Simulation summary

## Ga3N2P (P3m1), -3% biaxial strain in the (0001) plane
r2SCAN meta-GGA results
density of states within about 0.4 eV of the Fermi energy: 0.071 states/eV per atom

## fluorite-type tin dioxide
DFT (PBE) results
density of states within about 0.2 eV of the Fermi energy: 0.030 states/eV per atom

## Ge1 S1 Se1 Sn1 (Pmc21), +1% uniaxial strain along [001]
rev-vdW-DF2 results
E_strain: 0.358 meV per atom
longitudinal stress in uniaxial tension (+) or compression (−): 0.549 GPa

## Cu5 Li3 (P3m1)
PET-OMat-S (machine-learned potential) results
stiffness matrix element C44: 16.48 GPa